First-principles data

- pristine Ru(0001), surface Ru atom (bonded to 9 Ru, and to Cl of the adsorbate; level with the adsorbate-free surface's top heavy atom; one of 2 alike) beside intact adsorbed PCl3, surface coverage 0.99 nm⁻²: r2SCAN ΔSCF on r2SCAN+rVV10 geometries (remark: its lab check passed, but had no case like this; at best metastable, as a reacted form is lower) Ru 3d5/2 core-level binding energy relative to E_F (calibrated against one experimental peak) 279.73 eV, Ru 3d5/2 binding energy shift relative to the substrate peak -0.27 eV, initial-state component of the Ru 3d5/2 binding energy shift with respect to the substrate line -0.22 eV, Ru 3d5/2 core-level shift from the substrate line (final-state part only) -0.05 eV
- polar orthorhombic (Pca21) HfO2 with Gd on 6.25% of the cation sites and compensating vacancies on 1.56% of the O sites, biaxially strained (-1%) (001) film, single Hf30Gd2O63 SQS, coherent polarization reversal by exchange of the polar and nonpolar spacer layers: HSE06 on r2SCAN+rVV10 geometries (remark: 4f levels left out) theoretical band gap (at the transition state) 5.30 eV
- amorphous SiBCN network in which 8% of the atoms are hydrogen (simulation cell Si28B24N54C8H10), reaction B-N + CH3OH → B-OCH3 + H-N of one molecule with one B-N bond, one bond picked for low E_TS, r = 1.46 Å, attacked B coordination: 2 N + 1 C, leaving N coordination: 1 B + 2 Si at 109°/114° to the bond: rev-vdW-DF2 on r2SCAN+rVV10 geometries (remark: not checked against measurements; the glass is a bond-switching model; this glass's gap and easiest reactions may be those of defects) energy of the molecular precursor state relative to the gas-phase molecule plus the empty glass -0.72 eV
- oxygen vacancy with an added fluorine atom near the interface of orthorhombic Hf0.5Zr0.5O2(100) deposited on amorphous SiO2, in the amorphous SiO2, 5.7 Å away from interface 1: HSE (remark: one site in one model; not checked against measurements) binding energy (positive if bound) relative to interstitial F 5.9 Å into the amorphous SiO2 (Fermi level at the CBM of orthorhombic Hf0.5Zr0.5O2) 0.08 eV
- gaseous Sb(OEt)3, name: triethoxoantimony: binary-encounter-Bethe (BEB) theory on G0W0 levels//ωB97X-D3(BJ) (remark: not checked against measurements) total EI cross section (10 eV) 0.0290 Å², total EI cross section (12 eV) 0.811 Å², total EI cross section (15 eV) 3.31 Å², total EI cross section (20 eV) 9.16 Å², total EI cross section (30 eV) 18.0 Å², total EI cross section (50 eV) 25.4 Å²
- amorphous Al2O3 sandwiched between TaN(001) electrodes with 4.8 additional O atoms/nm², Ta atom (bonded to 1 O at 2.03 Å and 4 N at 2.15 to 2.27 Å; 2.3 Å from the defect's centre; in the electrode's outer plane) at an N vacancy (in the electrode's outer plane) in a stack: PBEsol ΔSCF on r2SCAN geometries (remark: atoms' shifts narrowly missed their lab check; one small model of the interface; the stack has a lower, rebuilt form) defect-induced shift in the Ta 4f binding energy of the same atom -0.38 eV, initial-state contribution to the Ta 4f core-level shift relative to the same atom without the defect -0.40 eV, Ta 4f chemical shift due to final-state effects, relative to the same atom in the defect-free system 0.02 eV
- otherwise unpassivated AlN(10-10) surface, reaction H2(g) + Cl* → H* + HCl(g) (exchange with a surface group; the molecule's H atom bonds to the surface group's Cl atom, and the rest of the molecule stays on the surface) at a surface Al atom, co-adsorbed H on an adjacent N, slab supercell with 1.23 nm² surface area per side: RPBE//r2SCAN+rVV10 (remark: not checked against measurements; no saddle was found) ΔE‡ (from the adsorbed state) 2.16 eV
- Ge(110):H (1 H per top Ge), etch step (*Ge)(*GeH)GeF2 + HCl(g) → (*GeH)GeClF2 + *GeH (HCl breaking the Ge-Ge back bond; once the site has reacted with 1 HF), simulation box with 1.36 nm² in-plane area: transition-state theory on HSE06-D3(BJ)//r2SCAN+rVV10 with a ωB97M-V cluster correction (remark: r2SCAN+rVV10 missed its lab check on barriers) common logarithm of the rate in s⁻¹ per empty site for crossing the barrier from the gas at 1 Torr and 25 °C -28.9, common logarithm of the rate in s⁻¹ per empty site for crossing the barrier from the gas at 1 Torr and 250 °C -15.2, common logarithm of the rate in s⁻¹ per empty site for crossing the barrier from the gas at 1 Torr and 600 °C -7.8, log10 of the rate constant in s⁻¹ for reaction from the adsorbed state at 25 °C -22.3, log10 of the rate constant in s⁻¹ for reaction from the adsorbed state at 250 °C -7.5
- ZB gallium arsenide, Te_{As}-N_{As}, charge +1, atom: Ga with 1 N at 2.03 Å, 2 As at 2.48 Å and 1 Te at 2.74 Å, 2.0 Å from the defect: PBEsol ΔSCF on r2SCAN geometries (remark: such values missed their lab check, which had only other elements; one k-point can split like atoms by about 0.3 eV) ΔE_B(Ga 2p) relative to the perfect crystal 0.67 eV
- clean TiN(100) surface, Br atom (in Br3Si; bonded to Si, and to Ti of the surface; one of 2 alike) of reacted SiBr4 (split into Br3Si (on Ti) and Br (on Ti)), surface coverage 0.86 nm⁻²: PBEsol ΔSCF on r2SCAN+rVV10 geometries (remark: its lab check passed, but had no case like this; other products may be lower) Br 3d5/2 core-level binding energy relative to E_F (calibrated against one experimental peak) 69.80 eV
- Ag at the coincidence interface of Mo(110) with TiN(001), one solute atom per 0.84 nm², matched at 12:10 surface cells, rotated by 26.2°, TiN strained by -1.9% and -4.1%: r²SCAN (remark: not checked against measurements; an idealized interface, with no sites tried inside the TiN) solute segregation energy to the lowest-energy site from a substitutional site in bulk Mo (negative if bound) -1.10 eV
- beta-gallium oxide, point defect Ir_{Ga}, charge +1, spin 1/2, on the Ga site with 6 O at a mean 2.00 Å, about Cs symmetry, nucleus: Ga with 4 O at 1.82 to 1.91 Å, 3.36 Å from the atom with the most spin: r2SCAN on HSE06 geometries (remark: the isotropic part lacks core polarization; in a test radical the isotropic part was over 25% off the all-electron value) gallium-69 contact hyperfine constant 37.4 MHz, dipolar hyperfine coupling T(⁶⁹Ga) (A∥ = A_iso + 2T) 3.31 MHz
- amorphous phase of InGaZnO4 (270 K/ps quench), In atom (neighbours O at 2.14, 2.15, 2.25 and 2.43 Å; nearest metal Zn at 2.86 Å; 3.22 Å from the defect) with the most spin in its sphere at an O vacancy holding one H (charge 0; as H on metal; the missing O was bonded to 2 In and 2 Zn; nearest metals Zn at 1.7 Å, Zn at 1.8 Å, Ga at 2.7 Å, In at 2.7 Å and Ga at 3.3 Å): HSE06 on r2SCAN geometries (remark: a learned potential made the glass; it may ionize in a larger cell; this form is never the stable one in HSE06) s-projected atomic spin population (PAW sphere) 0.252 electrons, l = 1 projected spin population in the atom's PAW augmentation sphere 0.051 electrons, d contribution to the atomic spin moment inside the PAW sphere 0.005 electrons
- cubic indium oxide, Sn_{In}-N_{O}, charge +1, spin 1/2, on the In site with 6 O at a mean 2.18 Å, about C1 symmetry, nucleus: O with 4 In at 2.16 to 2.23 Å, 2.81 Å from the atom with the most spin: HSE isotropic hyperfine parameter a for ¹⁷O -12.3 MHz, ¹⁷O dipolar hyperfine coupling T (A∥ = a_iso + 2T) -8.02 MHz, nuclear quadrupole coupling constant of ¹⁷O 0.98 MHz, nuclear quadrupole coupling asymmetry η 0.34, integrated spin magnetization in the atom's Voronoi volume 0.044 electrons, s-projected spin magnetization within the atom's PAW sphere 0.002 electrons
- reaction Mo((CH3)3CN)2(N(CH3)2)2* → Mo((CH3)3CN)2(N(CH3)2)* + N(CH3)2* on Si-terminated tetragonal MoSi2(112) precovered with 4.8 H per nm², slab area 1.65 × 10⁻¹⁴ cm² per cell: harmonic transition-state theory on RPBE//rev-vdW-DF2 (remark: may be too fast, as any rise to the separated fragments isn't counted; the reactant is unbound in this method, so this means little) log₁₀ of the forward rate constant k_f (s⁻¹) at 200 °C 11.1, log₁₀ of the forward rate constant k_f (s⁻¹) at 300 °C 11.5, log₁₀ of the forward rate constant k_f (s⁻¹) at 400 °C 11.8
- AlTi2C (P6_3/mmc), point defect Re_{Ti}: RPBE on r2SCAN geometries (remark: not checked against measurements) dissolution energy of Re with elemental bulk Re and Ti as reference states 0.78 eV
- a-SiO2 with OH coverage of 4.1 nm⁻², C atom (in a molecule with no bond to the surface; bonded to 3 H and N; one of 10 alike) of intact adsorbed Ta(NMe2)5, surface coverage 0.69 nm⁻²: PBEsol ΔSCF on r2SCAN+rVV10 geometries (remark: not checked against measurements; one small patch, and a learned potential made the glass; the surface is metastable, as it has a lower form; at best metastable, as a reacted form is lower) core-level C 1s binding-energy shift relative to C bonded to 3 H and N in gaseous Ta(NMe2)5 -0.16 eV
- short-circuited Mo(110)/Hf0.5Zr0.5O2(001)/Mo(110) capacitor with a polar Pca2_1 film, 8 cation planes thick, ordered alloy, bcc Mo strained to fit the film, abrupt single-domain model, polarization counted from cubic fluorite, with Sr in place of all the outermost cations and 1 O removed for each outermost cation at its top interface, polarized toward the top interface: TASK on r2SCAN+rVV10 geometries (remark: not checked against measurements; the film became distorted at an interface) out-of-plane E-field in the film (negative if depolarizing) 3.3 MV/cm
- pre-reaction complex of the gas-phase protolysis GaF2I + HI → GaFI2 + HF, total electron spin 0: ωB97M-V//ωB97X-D3(BJ) (remark: not checked against measurements) enthalpy minus the summed enthalpies of the isolated reactants, all at 298 K -32.3 kJ mol⁻¹
- gaseous BH3(NMe3), name: trihydrido(trimethylamine)boron: binary-encounter-Bethe (BEB) theory on G0W0 levels//ωB97X-D3(BJ) (remark: not checked against measurements) total EI cross section (100 eV) 14.1 Å², total EI cross section (200 eV) 11.0 Å², total EI cross section (500 eV) 6.42 Å², total EI cross section (1000 eV) 3.87 Å²
- vapor-phase ligand metathesis of WBr5 with SiCl4 giving WBr4Cl and SiBrCl3: transition-state theory with Eckart tunneling on ωB97M-V//ωB97X-D3(BJ) (remark: not checked against measurements; strong spin-orbit coupling is left out) log10 of the high-pressure-limit rate constant (cm³ molecule⁻¹ s⁻¹) at 100 °C -28.9, log10 of the high-pressure-limit rate constant (cm³ molecule⁻¹ s⁻¹) at 200 °C -26.1, log10 of the high-pressure-limit rate constant (cm³ molecule⁻¹ s⁻¹) at 300 °C -24.3, log10 of the high-pressure-limit rate constant (cm³ molecule⁻¹ s⁻¹) at 400 °C -23.0
- cobalt interstitial in amorphous LaAlO3, q = +1 e, Fermi level in mid-gap, arithmetic mean over the global-minimum sites of the cells: HSE06 on r2SCAN geometries (remark: not checked against measurements; a learned potential made the glass) insertion energy relative to an isolated Co atom -2.65 eV
- perovskite SrHfO3 with 1 substitutional In_Hf and 1 interstitial H in 8 formula units, minimum-energy configuration among those examined, symmetry P1, at zero applied stress: GGA-PBEsol (remark: not checked against measurements) softest optical mode frequency at Γ (41 atoms per cell, LO-TO splitting not included) 67 cm^-1, maximum optical phonon frequency at Γ (41-atom cell, LO–TO splitting neglected) 3169 cm^-1
- Pt(cyclo-CCHCHCHCH)(CH3)3* → Pt(CH3)3* + cyclo-CCHCHCHCH* on Pt(111): r2SCAN+rVV10//rev-vdW-DF2 (remark: this method puts whole depositions too far uphill; an adsorbate's ring lies on the surface, and has nearly left its metal; a pose with a barely broken bond is lower) reaction energy for separately adsorbed reactants and products -0.11 eV